| Crystal | Symmetry | Method | Remark | Mixing enthalpy with respect to P1 InGa₂Al₃As₆ and P1 InGa₂Al₃P₆ [meV/atom] |
|---|---|---|---|---|
| InGa2Al3As3P3 | P1 | WC | doubtful: it includes the strain energy of another functional's geometry | 7.014 |